First-principles data

r²SCAN+rVV10 gives the reaction O-H* + Hf(NMe2)4 → O-Hf(NMe2)3* + HNMe2 (Hf(NMe2)4 = tetrakis(dimethylamido)hafnium) at a full inhibitor layer of ethanol (bound by EtOH + OH* → C2H5O* + H2O; 5.9 per nm²) on amorphous HfO2 with 6.7 OH per nm² (1.19 nm² cell) (remark: not checked against measurements; a lower path may exist; from a constrained structure, not a true saddle; one patch of a glass that a learned potential made) an apparent barrier (transition state vs. separated reactants) of 3.23 eV, an activation barrier from the adsorbed state of 4.07 eV and a transition-state energy difference between the inhibited and uninhibited surfaces (inhibited − uninhibited, each at its best site) of 5.28 eV.
optB88-vdW//r²SCAN+rVV10 gives the reaction Hf(MeCp)2Me(OMe) → Hf(MeCp)2(OMe)* + Me* (Hf(MeCp)2Me(OMe) = methoxo(methyl)bis(methylcyclopentadienyl)hafnium) at a full inhibitor layer of trimethoxy(propyl)silane (bound by Si(nPr)(OMe)3 → SiC6H15O3* + ½ H2; 1.9 per nm²) on Ru (0001), bare (lateral cell area: 1.57 nm²) (remark: not checked against measurements; an unconfirmed saddle) an apparent barrier (transition state vs. separated reactants) of 1.27 eV, an activation barrier from the adsorbed state of 2.27 eV and a transition-state energy difference between the inhibited and uninhibited surfaces (inhibited − uninhibited, each at its best site) of 2.58 eV.